{"formula": "Ti₈CN₃", "sg": "Cmmm, no. 65", "xc": "DFT (PBEsol)", "unit cell dimension a [angstrom]": 6.956, "cell length b [angstrom]": 6.961, "lattice parameter c [angstrom]": 6.063, "ρ_calc [g/cc]": 4.943, "mean nearest-neighbour distance [angstrom]": 2.063, "shortest nearest-neighbor distance [angstrom]": 2.056}
{"formula": "In₂GaN₃", "sg": "P3m1, no. 156", "case": "Cd substituting for Ga (CdGa) (site 1 of 2), 1 in 6", "xc": "DFT (PBEsol)", "unit cell dimension a [angstrom]": 3.434, "lattice parameter c [angstrom]": 16.68, "avg. dopant–NN distance (4 neighbors) [angstrom]": 2.267, "change in average atomic volume [%]": 1.325}
{"formula": "boron nitride (BN)", "case": "O substituting for N (ON) in a sheet, 1 in 16", "xc": "DFT (PBEsol)", "unit cell dimension a [angstrom]": 2.506, "z_max − z_min of the atomic positions [angstrom]": 0.000, "avg. dopant–NN distance (3 neighbors) [angstrom]": 1.491, "ΔA_atom/A_atom [%]": 0.082}
{"formula": "Si₂CGe", "sg": "R3m, no. 160", "xc": "r2SCAN meta-GGA", "unit cell dimension a [angstrom]": 3.533, "lattice parameter c [angstrom]": 17.61}
{"formula": "In₂PN", "sg": "P3m1, no. 156", "case": "Ga substituting for In (GaIn) (next to 3 N and 1 P), 1 in 18", "xc": "DFT (PBE)", "unit cell dimension a [angstrom]": 3.857, "lattice parameter c [angstrom]": 6.429, "avg. dopant–NN distance (4 neighbors) [angstrom]": 2.206, "change in average atomic volume [%]": -1.346}
{"formula": "GaAl4Sb5", "sg": "R3m", "xc": "r2SCAN meta-GGA", "unit cell dimension a [angstrom]": 4.363, "lattice parameter c [angstrom]": 53.41, "ρ_calc [g/cc]": 4.450, "mean nearest-neighbour distance [angstrom]": 2.669, "shortest nearest-neighbor distance [angstrom]": 2.658}
{"formula": "Mg₂CdZnTe₄", "sg": "Pm, no. 6", "xc": "DFT (PBEsol)", "unit cell dimension a [angstrom]": 7.790, "cell length b [angstrom]": 4.494, "lattice parameter c [angstrom]": 7.795}
{"formula": "Co₃Ni₂Si₁₀", "sg": "P1̄, no. 2", "xc": "DFT (PBE)", "unit cell dimension a [angstrom]": 3.803, "cell length b [angstrom]": 6.575, "lattice parameter c [angstrom]": 8.509}
{"formula": "Ta₂NbCN₂", "sg": "P1, no. 1", "xc": "DFT (PBE)", "unit cell dimension a [angstrom]": 2.935, "cell length b [angstrom]": 5.223, "lattice parameter c [angstrom]": 5.300}
{"formula": "beta-mercuric sulfide", "case": "Se substituting for S (SeS), 1 in 16", "xc": "DFT (PBEsol)", "unit cell dimension a [angstrom]": 5.899, "avg. dopant–NN distance (4 neighbors) [angstrom]": 2.643, "change in average atomic volume [%]": 0.803}
{"formula": "beta-silicon nitride", "xc": "DFT (PBE)", "unit cell dimension a [angstrom]": 7.663, "lattice parameter c [angstrom]": 2.926, "experiment": "a = 7.606 Å (β)"}
{"formula": "HfSnS₄", "sg": "Imma, no. 74", "case": "Ga substituting for Sn (GaSn), 1 in 4", "xc": "DFT (PBEsol)", "unit cell dimension a [angstrom]": 7.113, "cell length b [angstrom]": 7.192, "lattice parameter c [angstrom]": 10.43, "avg. dopant–NN distance (6 neighbors) [angstrom]": 2.495, "change in average atomic volume [%]": -2.442}
{"formula": "MnGaAlSe₄", "sg": "R3m, no. 160", "xc": "PBE+D3(BJ)", "unit cell dimension a [angstrom]": 3.828, "lattice parameter c [angstrom]": 38.37, "ρ_calc [g/cc]": 4.783, "mean nearest-neighbour distance [angstrom]": 2.442, "average interlayer spacing [angstrom]": 12.79}
{"formula": "NiAs-type nickel bismuthide", "xc": "DFT (PBEsol)", "unit cell dimension a [angstrom]": 4.109, "lattice parameter c [angstrom]": 5.163, "experiment": "a = 4.07, c = 5.36 Å (NiAs type, composition may deviate from nominal)"}
{"formula": "zirconium trichloride (ZrCl₃)", "sg": "P6₃/mcm, no. 193", "case": "Hf substituting for Zr (HfZr), 1 in 6", "xc": "PBE+D3(BJ)", "unit cell dimension a [angstrom]": 6.309, "lattice parameter c [angstrom]": 5.991, "avg. dopant–NN distance (6 neighbors) [angstrom]": 2.513, "change in average atomic volume [%]": -0.043}
{"formula": "Ga3Al2As5", "sg": "Cm", "case": "Zn substituting for Ga (site 2 of 2), 1 in 9", "xc": "DFT (PBE)", "unit cell dimension a [angstrom]": 7.019, "cell length b [angstrom]": 20.36, "lattice parameter c [angstrom]": 4.058, "avg. dopant–NN distance (4 neighbors) [angstrom]": 2.473, "change in average atomic volume [%]": -0.292}
{"formula": "lead bromide iodide (PbIBr)", "case": "two-dimensional structure", "xc": "DFT-LDA", "unit cell dimension a [angstrom]": 4.360, "mean nearest-neighbour distance [angstrom]": 3.050, "z_max − z_min of the atomic positions [angstrom]": 3.866, "I–neighbour distance averaged over the 3 closest atoms [angstrom]": 3.176, "Br–neighbour distance averaged over the 3 closest atoms [angstrom]": 2.993}
{"formula": "CuAl₃", "sg": "P3̄m1, no. 164", "xc": "DFT (PBEsol)", "unit cell dimension a [angstrom]": 2.788, "lattice parameter c [angstrom]": 8.814}
{"formula": "TiNbC₂", "sg": "P4/mmm, no. 123", "xc": "DFT (PBEsol)", "unit cell dimension a [angstrom]": 3.102, "lattice parameter c [angstrom]": 4.364, "ρ_calc [g/cc]": 6.518, "mean nearest-neighbour distance [angstrom]": 2.182, "shortest nearest-neighbor distance [angstrom]": 2.182}
{"formula": "BaSr₂Hf₃O₉", "sg": "P4/mmm, no. 123", "case": "F substituting for O (FO) (site 2 of 4), 1 in 18", "xc": "DFT (PBEsol)", "unit cell dimension a [angstrom]": 4.114, "lattice parameter c [angstrom]": 12.43, "avg. dopant–NN distance (2 neighbors) [angstrom]": 2.239, "change in average atomic volume [%]": 0.657}
{"formula": "gallium(III) phosphide (GaP)", "xc": "DFT (PBEsol)", "unit cell dimension a [angstrom]": 5.436, "ρ_calc [g/cc]": 4.165, "mean nearest-neighbour distance [angstrom]": 2.354, "Ga–neighbour distance averaged over the 4 closest atoms [angstrom]": 2.354, "experiment": "a = 5.45 Å (zincblende, table headed low temperature), density 4.13 g/cm³ (zincblende, 300 K)"}
{"formula": "ordered Mg₀.₈Zn₀.₂O", "sg": "R3̄m, no. 166", "case": "H substituting for O (HO) (site 3 of 3), 1 in 20", "xc": "DFT (PBEsol)", "unit cell dimension a [angstrom]": 2.999, "lattice parameter c [angstrom]": 36.74, "avg. dopant–NN distance (6 neighbors) [angstrom]": 2.178, "change in average atomic volume [%]": 1.315}
{"formula": "In₅GaN₆", "sg": "P31m, no. 157", "xc": "r2SCAN meta-GGA", "unit cell dimension a [angstrom]": 6.038, "lattice parameter c [angstrom]": 5.626, "ρ_calc [g/cc]": 6.805, "mean nearest-neighbour distance [angstrom]": 2.070, "shortest nearest-neighbor distance [angstrom]": 1.952}
{"formula": "CSi₃", "sg": "P4̄m2, no. 115", "xc": "DFT (PBEsol)", "unit cell dimension a [angstrom]": 3.415, "lattice parameter c [angstrom]": 5.002}